{"compound": "alpha-GaN", "system": "B_Ga-N_i complex, charge +2, spin 1/2, about Cs symmetry, nucleus: Ga with 4 N at 1.93 to 1.95 Å, 4.98 Å from the atom with the most spin", "method": "HSE06", "remark": "the isotropic part lacks core polarization", "principal ⁶⁹Ga hyperfine value (smallest in size) [MHz]": 6.22, "principal ⁶⁹Ga hyperfine value (middle in size) [MHz]": 6.23, "principal ⁶⁹Ga hyperfine value (largest in size) [MHz]": 8.01}
{"compound": "cation–anion codoped Pca2₁ ZrO2 (Gd on 6.25% of cation sites, F on 3.12% of anion sites)", "system": "zero stress, single Zr30Gd2O62F2 SQS, homogeneous polarization switching via the tetragonal phase", "method": "PBEsol", "remark": "not checked against measurements", "switching barrier [meV per formula unit]": 36.2, "energy of the reversed state relative to the start, with the dopants left in place [meV per formula unit]": 5.2, "spontaneous polarization (half the charge switched along c) [μC/cm²]": 50.0}
{"compound": "gaseous Co(allyl)⁻", "system": "quartet, anion of: (allyl)cobalt", "method": "B2GP-PLYP-D3(BJ)//ωB97X-D3(BJ)", "remark": "the doublet is spin-contaminated, so the true gap may differ much; a ground state's spin is unsure; an electronic state is unsure", "electronic energy of the doublet relative to the quartet [eV]": -0.48}
{"compound": "gaseous GaCl(NMe3)", "system": "name: chloro(trimethylamine)gallium", "method": "ωB97M-V//ωB97X-D3(BJ)", "change in the cation's energy on relaxing from the neutral's geometry [eV]": -0.68}
{"compound": "reaction 8 Al(CH3CH(CH2)CH3)3(g) + TaI5(g) → Al3Ta(s) + 5 Al(CH3CH(CH2)CH3)2I(g) + 14 CH3C(CH2)CH3(g) + 7 H2(g)", "method": "CCSD(T) with measured sublimation enthalpies and rev-vdW-DF2's formation energy of the solid", "reaction enthalpy at 298 K [eV]": 4.89}
{"compound": "formation of [Co(C6H5O7)(OH)(H2O)2]²⁻(aq) and H⁺(aq) from [Co(C6H5O7)(H2O)3]⁻(aq)", "system": "ligand, in any protonation state: citrate", "method": "ωB97M-V/C-PCM//B3LYP-D4 with no outer waters and a literature proton hydration energy", "remark": "the same calculation in ωB97M-V/SMD missed its lab check", "pKa at 25 °C": 13.2}
{"compound": "zinc blende Al0.75Sc0.25N with La on 16.7% of the cation sites", "system": "stress-free, one quasi-random Al28Sc12La8N48 cell", "method": "HSE06 on r2SCAN+rVV10 geometries", "remark": "this method missed its lab check", "calculated band gap (counting any defect levels) [eV]": 3.29}
{"compound": "bare TiN(100)", "system": "N atom (bonded to N, and to Ti of the surface) of intact adsorbed N2O, coverage 0.86 per nm²", "method": "r2SCAN ΔSCF on r2SCAN+rVV10 geometries", "remark": "its lab check passed, but had no case like this; at best metastable, as a reacted form is lower", "core-level N 1s binding energy (from the Fermi level, calibrated to one measured line) [eV]": 397.71, "core-level N 1s binding-energy shift (relative to the substrate's own line) [eV]": 0.49, "initial-state part of the N 1s shift (relative to the substrate's own line) [eV]": 0.41, "final-state (screening) part of the N 1s shift (relative to the substrate's own line) [eV]": 0.08}
{"compound": "the reaction Ru(hfac)2* → Ru(CF3C(O)CC(CF3)O)(hfac)* + H* on Ru(0001)", "system": "hfac: hexafluoroacetylacetonate", "method": "harmonic transition-state theory on RPBE//rev-vdW-DF2", "log10 of the forward rate constant in s⁻¹ (200 °C)": 3.7, "log10 of the forward rate constant in s⁻¹ (300 °C)": 5.5, "log10 of the forward rate constant in s⁻¹ (400 °C)": 6.7, "log10 of the backward rate constant in s⁻¹ (300 °C, per site at unit coverages)": 2.2}
{"compound": "gas-phase dissociative ionization e⁻ + Si(OMe)3(OtBu) → Si(OMe)2(OtBu)⁺ + OCH3 + 2 e⁻", "method": "r2SCAN-D4//ωB97X-D3(BJ)", "remark": "not checked against measurements", "thermochemical threshold energy at 0 K [eV]": 10.90}
{"compound": "Si-terminated MnP-type NiSi(001) with one adsorbed C atom per cell", "system": "cut with its top layer 0.59 Å above the next (Ni) layer, 103 Å² surface cell", "method": "r2SCAN", "remark": "not checked against measurements; the bare face reconstructs in this cell", "fraction of reflected electrons that keep their in-plane wavevector": 0.45, "fraction of electrons reflected into another band": 0.44}
{"compound": "a-SiO2 with a surface OH coverage of 4.1 per nm²", "system": "reaction O-H* + Ru(PhEt)(Et-chd) → O-Ru(PhEt)(Et-chd·H)* (Ru(PhEt)(Et-chd) = (1-ethyl-1,4-cyclohexadiene)(ethylbenzene)ruthenium), lateral cell area: 1.45 nm²", "method": "rev-vdW-DF2//r2SCAN+rVV10", "remark": "r2SCAN+rVV10 missed its lab check on barriers; a higher saddle may lie on the way; a lower path may exist; an approximate top, which may be no true saddle; one patch of a glass that a learned potential made; the slab has a lower form", "transition-state energy (relative to the separated reactants) [eV]": -0.64}
{"compound": "elementary step CH2NH* + * → CH2* + NH* on tetragonal MoSi2(112) with Si termination", "method": "harmonic transition-state theory on rev-vdW-DF2", "remark": "this method missed its lab check on barriers; the surface itself rearranges", "log10 of the forward rate constant in s⁻¹ (200 °C)": -0.5, "log10 of the forward rate constant in s⁻¹ (300 °C)": 1.9, "log10 of the forward rate constant in s⁻¹ (400 °C)": 3.7, "log10 of the backward rate constant in s⁻¹ (300 °C, per site at unit coverages)": -3.9, "log10 of the reaction probability per collision from the gas (300 °C)": -0.8}
{"compound": "wurtzite ZnO", "space_group": "P63mc", "system": "interstitial N, net spin 0 μB at charge +3 and 1 μB at charge +2", "method": "DD-r2SCAN + one-dimensional multiphonon theory with HSE06 coupling", "remark": "the same atoms are lower as another defect; one charge is never the lowest (negative U); the repulsion is overstated; such values missed their lab check badly, and real capture can be far faster", "direct multiphonon capture cross-section at 300 K (hole capture at charge +2) [cm²]": 6.5e-21}
{"compound": "InGaZnO4 in a low-density amorphous state at 4.75 g/cm³", "system": "In atom (bonded to 5 O; 3.77 Å from the defect) at an O vacancy (charge +2; the missing O was bonded to 1 In, 1 Ga and 1 Zn; nearest metals In at 2.4 Å, Zn at 2.5 Å, Ga at 3.0 Å, Ga at 3.4 Å and Zn at 3.8 Å)", "method": "r2SCAN", "remark": "such values missed their lab check, which had only other elements; a learned potential made the glass; includes a lasting rearrangement of the glass", "quadrupole coupling C_Q of ¹¹⁵In [MHz]": 334, "field-gradient asymmetry η": 0.52}
{"compound": "amorphous-phase Ga2O3", "system": "O atom (bonded to 3 Ga; 2.67 Å from the defect) at an O vacancy holding one H (charge -1; as H on metal; the missing O was bonded to 3 Ga; nearest metals Ga at 1.5 Å, Ga at 1.7 Å, Ga at 2.2 Å, Ga at 2.9 Å and Ga at 3.4 Å)", "method": "LAK on r2SCAN geometries", "remark": "such values missed their lab check; a learned potential made the glass; metals trap two of the electrons, and in HSE06 such forms are almost never as stable as charge +1; includes a lasting rearrangement of the glass", "quadrupole coupling C_Q of ¹⁷O [MHz]": 6.80}
{"compound": "beta-Si3N4", "system": "v_N-v_Si complex, on N bonded to 3 Si at 1.73 Å on average, magnetization 1 μB per cell at charge 0 and 0 μB per cell at charge -1, not the lowest-energy form at charge -1", "method": "HSE06 + one-dimensional multiphonon theory", "remark": "from an extrapolated curve; other routes probably dominate; such values missed their lab check badly, and real capture can be far faster", "direct multiphonon capture cross-section at 300 K (hole capture at charge -1) [cm²]": 4.6e-18, "direct multiphonon capture cross-section at 150 K (hole capture at charge -1) [cm²]": 7.3e-18, "direct multiphonon capture cross-section at 450 K (hole capture at charge -1) [cm²]": 4.5e-18, "direct multiphonon capture coefficient at 300 K (hole capture at charge -1) [cm³/s]": 5.3e-11, "activation energy of the capture cross-section near 300 K (hole capture at charge -1) [eV]": -0.01}
{"compound": "HfZrO4", "space_group": "Pc", "system": "S on O's site, an ordered alloy, in its lowest form at each charge", "method": "r2SCAN", "remark": "not checked against measurements", "relaxation volume (charge 0) [Å³]": 9.4, "slope of the formation energy with tensile biaxial strain in the (001) plane (charge 0) [meV/%]": -222, "slope of the formation energy with tensile strain under uniaxial stress along [100] (charge 0) [meV/%]": -73}
{"compound": "adsorbate-free Ge(001)-(2×1) strained biaxially by −1.5% in the surface plane", "system": "reaction SiH2Cl2(g) → SiH2Cl* + Cl* (dissociative adsorption; the two halves go to facing atoms of two dimer rows) at whichever two nearby dimer atoms give the lowest path (bare Ge and bare Ge), 2.48 nm² slab cell", "method": "RPBE//r2SCAN+rVV10", "remark": "not checked against measurements", "adsorption energy before reaction (negative if bound) [eV]": 0.24, "reaction energy (from the separated reactants to the product) [eV]": -0.29, "reaction energy (from the separated reactants to the product, at the best site found) [eV]": -0.26}
{"compound": "the gas-phase reaction GaCl2(Me-amd) → GaCl(Me-amd) + Cl", "system": "Me-amd: N,N'-dimethylacetamidinato", "method": "ωB97M(2)//PBE0-D3(BJ)", "remark": "not checked against measurements", "bond dissociation enthalpy at 298 K [kJ/mol]": 440.6}
{"compound": "gaseous AlCl2(OEt)", "system": "name: dichloro(ethoxo)aluminium", "method": "r2SCAN-D4//ωB97X-D3(BJ)", "remark": "not checked against measurements", "vertical ionization energy [eV]": 10.29, "adiabatic ionization energy [eV]": 9.68, "adiabatic electron affinity [eV]": 1.04, "anion vertical detachment energy [eV]": 2.43}
{"compound": "Si(100)-(2×1) with every dimer capped by one OH and one H, the OH groups aligned on one side of the row", "system": "Sn atom (in C6H19N3Sn; bonded to 3 N, and to Si of the surface) of reacted Sn(NMe2)4 (split into C6H19N3Sn (with H from the slab, on Si) and C2H6N (on Si)), adsorbate coverage of 0.85 per nm²", "method": "r2SCAN ΔSCF on r2SCAN+rVV10 geometries", "remark": "not checked against measurements; other products may be lower", "core-level Sn 3d5/2 binding-energy shift (relative to Sn bonded to 4 N in gaseous Sn(NMe2)4) [eV]": -0.38, "initial-state part of the Sn 3d5/2 shift (relative to Sn bonded to 4 N in gaseous Sn(NMe2)4) [eV]": 1.29, "final-state (screening) part of the Sn 3d5/2 shift (relative to Sn bonded to 4 N in gaseous Sn(NMe2)4) [eV]": -1.67}
{"compound": "a-Ta2O5 with a surface OH coverage of 4.7 per nm²", "system": "reaction O-H* + MoO2Cl2 → O-MoO2Cl* + HCl at a full inhibitor layer of (dimethylamino)trimethylsilane (bound by SiMe3(NMe2) + H* → SiC3H9* + C2H7N; 3.9 per nm²), less one molecule per cell,, in-plane cell area 1.27 nm², pressure of the gas 10 Pa", "method": "transition-state theory on optB88-vdW//r2SCAN+rVV10", "remark": "not checked against measurements; one patch of a glass that a learned potential made; the slab has a lower form; with estimated vibrations", "log10 of the net rate per site in s⁻¹, ignoring competing reactions (250 °C)": -0.6, "log10 of the net rate per site in s⁻¹, ignoring competing reactions (400 °C)": -0.5, "log10 of the net rate per site in s⁻¹, ignoring competing reactions (550 °C)": -0.5}
{"compound": "SrHfO3 (perovskite, 8 f.u.) with 1 Al-for-Hf and 1 Nb-for-Hf substitutions", "system": "lowest-energy configuration found, relaxed to zero stress, space group P-1", "method": "r2SCAN+rVV10", "remark": "not checked against measurements", "mean bond length of Al [Å]": 1.961, "shortest bond of Al [Å]": 1.932, "effective coordination number of Al": 5.9, "largest displacement of Al from its ideal site [Å]": 0.00, "largest displacement of O from its ideal site [Å]": 0.50}